Simulation summary

crystal	symmetry	method	V/N [Å³ per atom]
hexagonal LiC$_6$	P6/mmm	SevenNet-0 (machine-learned potential)	8
LaYO3	P21/m	DFT (LDA)	14